r2SCAN with a full core hole run on InGaZnO4 in a low-density amorphous state at 5.24 g/cm³, O atom (neighbours Zn at 1.84 Å (which has 4 O), In at 2.09 Å (5 O), In at 2.14 Å (5 O); 2.79 Å from the defect) at an O vacancy (charge +2; the missing O was bonded to 1 Ga and 3 Zn; nearest metals Zn at 1.8 Å, Ga at 2.0 Å, Zn at 2.8 Å, Zn at 2.8 Å and In at 3.5 Å), 1 eV broadening, energy scale calibrated to ZnO's measured peak (remark: not checked against measurements; a learned potential made the glass; includes a lasting rearrangement of the glass) finished: O K-edge XAS peak cross-section (1st of 3 peaks) = 1.15 Mb, peak absorption cross section at the oxygen K edge (2nd peak out of 3) = 0.64 Mb, O K-edge absorption cross section at the 3rd of 3 peaks = 0.58 Mb